Simulation summary

We ran r²SCAN+rVV10 on rev-vdW-DF2 geometries on an ordered monolayer of the phosphonic acid C10H6F17O3P (R-PO(OH)2 → RPO3H* + H*, R = 1H,1H,2H,2H-perfluorodecyl, H* on a surface anion) on rutile TiO₂, clean (110) surface (3.49 molecules per nm², 2 per cell) (remark: this kind of calculation missed its lab check; sensitive to the slab's thickness; such changes were mostly too negative) and found that its work function change upon coating (vacuum level shift, no band bending) is 0.82 eV.

We ran LAK on r²SCAN geometries on a Ga atom (bonded to 4 O; to 5 O without the defect; 3.02 Å from the defect) at interstitial H (charge -1; as H on metal; nearest metals Ga at 1.6 Å, Ga at 1.6 Å, Ga at 2.9 Å, Ga at 3.0 Å and Ga at 3.3 Å) in amorphous GaZnO_x (Ga/Zn = 5/1) (remark: such values missed their lab check; a learned potential made the glass; usually not the lowest form at this charge) and found that its quadrupole interaction constant C_Q of the ⁷¹Ga nucleus is -14.0 MHz.